Computed values

| Formula | Space group | Case | Theory | Remark | Result |
|---|---|---|---|---|---|
| low-temperature monoclinic BiBaO3 | P2_1/c | biaxially strained by +1% in the (001) plane | PBEsol | - | density of states within about 0.4 eV of the Fermi energy 0.087 states/eV per atom; strain energy 2.036 meV per atom; mean in-plane normal stress in the tension-positive convention 2.214 GPa |
| Sn3Cu5Ni4 | P3m1 | biaxially strained by +0.5% in the (11-20) plane | r²SCAN | - | density of states within about 0.4 eV of the Fermi energy 0.453 states/eV per atom; strain energy 0.477 meV per atom; mean in-plane normal stress in the tension-positive convention 1.151 GPa |
| TaNb3Fe8 | R3m | no spin | mBEEF | - | density of states within about 0.4 eV of the Fermi energy 1.515 states/eV per atom |
| CrRu2MgZn | Pmmn | +0.75% biaxial strain in the (100) plane | r²SCAN | - | density of states within about 0.4 eV of the Fermi energy 0.688 states/eV per atom; strain energy 0.986 meV per atom; mean in-plane normal stress in the tension-positive convention 1.482 GPa |
| Mg2AgO6I | R3 | R3 order with 62% unlike pairs | vdW-DF-cx | - | density of states within about 0.4 eV of the Fermi energy 0.223 states/eV per atom |
| PbSnFe | Ima2 | collinear AFM, moments changing sign from one (001) plane to the next | PBEsol | - | density of states within about 0.4 eV of the Fermi energy 0.586 states/eV per atom; maximum site-projected spin moment 2.029 Bohr magnetons; relative energy vs. the run started from ferromagnetic order -33.52 meV per Fe atom |
| ScZn4As2 | P42/mnm | - | PBEsol | - | density of states within about 0.4 eV of the Fermi energy 0.476 states/eV per atom |
| Al3NiNb2 | P6_3/mmc | +2.4% equibiaxial strain in (10-10), other strain components zero | MVS | - | density of states within about 0.4 eV of the Fermi energy 0.507 states/eV per atom |
| TaCo6Si5 | Cmmm | at 6 GPa | r2SCAN+rVV10 | - | density of states within about 0.4 eV of the Fermi energy 0.627 states/eV per atom |
| Ge4Si5C3 | Cm | under 4 GPa | PBEsol | doubtful: this method may have relaxed the cell to another structure than the given one | density of states within about 0.4 eV of the Fermi energy 0.276 states/eV per atom |
| C10H6Br2AgI4N2 | P-1 | with the lattice vectors of C10H6Br2CuI4N2 | optB88-vdW | doubtful: a missing or small moment may come from starting with too little spin, or none | density of states within about 0.4 eV of the Fermi energy 0.115 states/eV per atom |
| Ir10TiTa | Pmmm | biaxially strained by -1% in the (001) plane | r²SCAN | - | density of states within about 0.4 eV of the Fermi energy 0.709 states/eV per atom; strain energy 5.441 meV per atom; mean in-plane normal stress in the tension-positive convention -6.177 GPa |
| Nb2V2TaSi10 | I4/mmm | under 2.5 GPa | LDA | - | density of states within about 0.4 eV of the Fermi energy 0.380 states/eV per atom |
| Ru2MnMg | R-3m | - | HSE06 | - | density of states within about 0.4 eV of the Fermi energy 0.611 states/eV per atom; spin polarisation of the electronic states near the Fermi level -25.41 %; maximum site-projected spin moment 4.077 Bohr magnetons |
| ordered WVS0.5Se3.5 | P3m1 | - | LDA | - | density of states within about 0.4 eV of the Fermi energy 0.398 states/eV per atom; spin polarisation of the electronic states near the Fermi level -6.52 %; maximum site-projected spin moment 0.561 Bohr magnetons |
| ZrTaHf2S8 | P3m1 | - | PBEsol+SOC | - | density of states within about 0.4 eV of the Fermi energy 0.253 states/eV per atom |